Calculated properties

1. orthorhombic Y$_3$Os$_8$B$_6$ in Fmmm, r²SCAN geometry, a < b < c setting: GGA-PBEsol ρλ along the a axis at constant λ 15.0 ×10⁻¹⁶ Ω m², resistivity–mean free path product for transport along b, constant-λ approximation 17.0 ×10⁻¹⁶ Ω m², product of bulk resistivity and electron mean free path for current along c, with constant mean free path 15.1 ×10⁻¹⁶ Ω m², ρλ (constant λ, from direction-averaged σ) 15.6 ×10⁻¹⁶ Ω m²
2. Chevrel-phase NaMo$_6$Se$_8$, r2SCAN-relaxed structure: r²SCAN ρλ along the a axis at constant λ 41.2 ×10⁻¹⁶ Ω m², product of bulk resistivity and electron mean free path for current along c, with constant mean free path 69.1 ×10⁻¹⁶ Ω m², ρλ (constant λ, from direction-averaged σ) 47.6 ×10⁻¹⁶ Ω m²
3. inverse perovskite Ba$_3$PbO, r2SCAN-relaxed structure: GGA-PBEsol (remark: without dispersion, so weakly bound layers or chains may lie too far apart; its Fermi surface is small, so slight doping could change this greatly; it has a gap, or nearly one, in some functional, so may be no metal) resistivity–mean free path product, constant-λ approximation 506 ×10⁻¹⁶ Ω m²
4. Nb3Au2 in I4/mmm, r2SCAN structure: r²SCAN ρλ along the a axis at constant λ 10.7 ×10⁻¹⁶ Ω m², product of bulk resistivity and electron mean free path for current along c, with constant mean free path 16.9 ×10⁻¹⁶ Ω m², ρλ (constant λ, from direction-averaged σ) 12.2 ×10⁻¹⁶ Ω m²
5. rhombohedral ZrCo$_3$B$_2$ in R$\bar{3}$m, r2SCAN-relaxed structure: LAK ρλ along the a axis at constant λ 32.3 ×10⁻¹⁶ Ω m², product of bulk resistivity and electron mean free path for current along c, with constant mean free path 9.02 ×10⁻¹⁶ Ω m², ρλ (constant λ, from direction-averaged σ) 17.4 ×10⁻¹⁶ Ω m²
6. tetragonal CaCu$_2$Ge$_2$ in I4/mmm, r2SCAN-relaxed structure: r²SCAN with spin–orbit coupling ρλ along the a axis at constant λ 14.7 ×10⁻¹⁶ Ω m², product of bulk resistivity and electron mean free path for current along c, with constant mean free path 9.68 ×10⁻¹⁶ Ω m², ρλ (constant λ, from direction-averaged σ) 12.5 ×10⁻¹⁶ Ω m²
7. trigonal NiCuSb$_2$ in P$\bar{3}$m1, r2SCAN-relaxed structure: r²SCAN with spin–orbit coupling ρλ along the a axis at constant λ 10.5 ×10⁻¹⁶ Ω m², product of bulk resistivity and electron mean free path for current along c, with constant mean free path 16.1 ×10⁻¹⁶ Ω m², ρλ (constant λ, from direction-averaged σ) 11.9 ×10⁻¹⁶ Ω m²
8. tetragonal LaCoGe$_3$ in I4mm, r2SCAN-relaxed structure: HSE06 ρλ along the a axis at constant λ 22.0 ×10⁻¹⁶ Ω m², product of bulk resistivity and electron mean free path for current along c, with constant mean free path 18.3 ×10⁻¹⁶ Ω m², ρλ (constant λ, from direction-averaged σ) 20.6 ×10⁻¹⁶ Ω m²
9. CuAu-type NbIr: TASK (remark: not checked against measurements; the lattice has imaginary phonons at 295 K in one or more functionals) ρλ along the a axis at constant λ 5.74 ×10⁻¹⁶ Ω m², product of bulk resistivity and electron mean free path for current along c, with constant mean free path 6.20 ×10⁻¹⁶ Ω m², ρλ averaged over directions at constant λ 5.89 ×10⁻¹⁶ Ω m²
10. orthorhombic ReCoB in Pnma, structure optimized with r2SCAN, axes chosen so that c > a > b: r²SCAN with spin–orbit coupling ρλ along the a axis at constant λ 28.6 ×10⁻¹⁶ Ω m², resistivity–mean free path product for transport along b, constant-λ approximation 9.54 ×10⁻¹⁶ Ω m², product of bulk resistivity and electron mean free path for current along c, with constant mean free path 20.2 ×10⁻¹⁶ Ω m², ρλ (constant λ, from direction-averaged σ) 15.8 ×10⁻¹⁶ Ω m²
11. Ba2Bi in I4/mmm, r2SCAN structure: r²SCAN with spin–orbit coupling (remark: without dispersion, so weakly bound layers or chains may lie too far apart) ρλ along the a axis at constant λ 43.2 ×10⁻¹⁶ Ω m², product of bulk resistivity and electron mean free path for current along c, with constant mean free path 639 ×10⁻¹⁶ Ω m², ρλ (constant λ, from direction-averaged σ) 62.7 ×10⁻¹⁶ Ω m²
12. cubic calcium gold nitride (Ca3AuN) in #221, relaxed using the r2SCAN functional: LAK resistivity–mean free path product, constant-λ approximation 19.9 ×10⁻¹⁶ Ω m²
13. cubic tantalum in Im$\bar{3}$m, r2SCAN-relaxed structure: r²SCAN with spin–orbit coupling resistivity–mean free path product, constant-λ approximation 4.35 ×10⁻¹⁶ Ω m²
14. orthorhombic Ta$_3$S$_2$ in Aem2, r2SCAN-relaxed structure, c < a < b: HSE06 (remark: its Fermi surface is small, so slight doping could change this greatly; it may really have a gap in this method) ρλ along the a axis at constant λ 472 ×10⁻¹⁶ Ω m², resistivity–mean free path product for transport along b, constant-λ approximation 2560 ×10⁻¹⁶ Ω m², product of bulk resistivity and electron mean free path for current along c, with constant mean free path 374 ×10⁻¹⁶ Ω m², ρλ (constant λ, from direction-averaged σ) 578 ×10⁻¹⁶ Ω m²
15. tetragonal LaMgSi$_2$ in I4$_1$/amd, r2SCAN-relaxed structure: LAK ρλ along the a axis at constant λ 27.2 ×10⁻¹⁶ Ω m², product of bulk resistivity and electron mean free path for current along c, with constant mean free path 58.1 ×10⁻¹⁶ Ω m², ρλ (constant λ, from direction-averaged σ) 33.0 ×10⁻¹⁶ Ω m²
16. hexagonal ZrPtAl in P$\bar{6}$2c, r2SCAN-relaxed structure: HSE06 ρλ along the a axis at constant λ 49.0 ×10⁻¹⁶ Ω m², product of bulk resistivity and electron mean free path for current along c, with constant mean free path 14.9 ×10⁻¹⁶ Ω m², ρλ (constant λ, from direction-averaged σ) 27.7 ×10⁻¹⁶ Ω m²
17. orthorhombic CaPtCd in Pnma, structure optimized with r2SCAN, axes chosen so that c > a > b: LAK ρλ along the a axis at constant λ 19.8 ×10⁻¹⁶ Ω m², resistivity–mean free path product for transport along b, constant-λ approximation 17.1 ×10⁻¹⁶ Ω m², product of bulk resistivity and electron mean free path for current along c, with constant mean free path 16.7 ×10⁻¹⁶ Ω m², ρλ (constant λ, from direction-averaged σ) 17.7 ×10⁻¹⁶ Ω m²
18. tetragonal Pt$_3$Ga in P4/mbm, r2SCAN-relaxed structure: r²SCAN with spin–orbit coupling ρλ along the a axis at constant λ 14.9 ×10⁻¹⁶ Ω m², product of bulk resistivity and electron mean free path for current along c, with constant mean free path 21.3 ×10⁻¹⁶ Ω m², ρλ (constant λ, from direction-averaged σ) 16.5 ×10⁻¹⁶ Ω m²
19. C40 niobium digermanide, r2SCAN-relaxed structure: r²SCAN with spin–orbit coupling ρλ along the a axis at constant λ 17.5 ×10⁻¹⁶ Ω m², product of bulk resistivity and electron mean free path for current along c, with constant mean free path 18.7 ×10⁻¹⁶ Ω m², ρλ (constant λ, from direction-averaged σ) 17.9 ×10⁻¹⁶ Ω m²
20. HfNi2Si2 in I4/mmm: LAK (remark: not checked against measurements) ρλ along the a axis at constant λ 12.1 ×10⁻¹⁶ Ω m², product of bulk resistivity and electron mean free path for current along c, with constant mean free path 7.21 ×10⁻¹⁶ Ω m², ρλ averaged over directions at constant λ 9.85 ×10⁻¹⁶ Ω m²
21. monoclinic Ca$_4$Pd$_4$Si$_3$ in C2/c, relaxed using the r2SCAN functional, b the shortest axis and a the longest: GGA-PBEsol ρλ (constant λ, from direction-averaged σ) 28.9 ×10⁻¹⁶ Ω m²
22. Mg2Tl in P-62m, r2SCAN structure: r²SCAN with spin–orbit coupling ρλ along the a axis at constant λ 21.0 ×10⁻¹⁶ Ω m², product of bulk resistivity and electron mean free path for current along c, with constant mean free path 11.8 ×10⁻¹⁶ Ω m², ρλ (constant λ, from direction-averaged σ) 16.6 ×10⁻¹⁶ Ω m²
23. purple plague (AuAl$_2$) in Fm$\bar{3}$m, r2SCAN-relaxed structure: LAK resistivity–mean free path product, constant-λ approximation 10.2 ×10⁻¹⁶ Ω m²
24. cubic Ni$_2$Zn$_3$Ge in Fd$\bar{3}$m, r2SCAN-relaxed structure: r²SCAN resistivity–mean free path product, constant-λ approximation 13.2 ×10⁻¹⁶ Ω m²